{"formula": "near-interface Si dangling bond with two O and one Si back-bonds at SiO2 on Si(110)", "case": "1.4 Å into the amorphous SiO2 from interface 1, total charge 0, reaction: among the atoms of Si• + H2S, a step that breaks S-H and forms Si-H", "xc": "HSE06 hybrid DFT", "remark": "one path at one site in one model; the products have a lower arrangement; not checked against measurements", "EFS relative to neutral DB + H2S(g) [eV]": 0.67}